| Crystal | System | Functional | Remark | ¹¹⁵In NQCC (C_Q) [MHz] | Quadrupole asymmetry parameter η |
|---|---|---|---|---|---|
| non-crystalline InGaZnO₄ | In atom (with a share of the trapped electrons; neighbours O at 2.14, 2.25, 2.26, 2.29 and 2.46 Å; nearest metal Zn at 2.69 Å; 1.94 Å from the defect) at an O vacancy (charge 0; the missing O was bonded to 1 In and 3 Zn; nearest metals Zn at 1.6 Å, Zn at 1.8 Å, In at 1.9 Å, Zn at 2.5 Å and Ga at 3.3 Å) | r2SCAN | such values missed their lab check, which had only other elements; a learned potential made the glass | -220 | 0.63 |